Simulation summary

- ordered SrPd₂P₀.₅As₁.₅ (P4̄m2, No. 115), neutral palladium-on-arsenic antisite defect (PdAs) (4-fold site), vs. pure elements, 40 atoms/cell: AM05 (remark: doubtful: it includes the strain energy of another functional's geometry) defect formation energy 1.27 eV
- AlCuRh₁₄ (P4/mmm, No. 123), neutral missing rhodium atom (VRh) (site 1 of 5), supercell of 32 atoms: DFT-r2SCAN mean outward shift of the defect site's first shell of neighbours -0.032 Å, largest shift of a host atom 0.047 Å
- Ca₈Sb₅Te (I4̄, No. 82), lead substitutional on antimony (PbSb) (site 1 of 2), 1 out of 10: DFT-HSE06 substitution energy 1.60 eV
- cubic magnesium peroxide, calcium substitutional on magnesium (CaMg), 1 out of 16: DFT-r2SCAN lattice constant a 4.870 Å, mean distance from the doped site to its 6 nearest neighbours 2.279 Å, change in volume per atom 2.262 %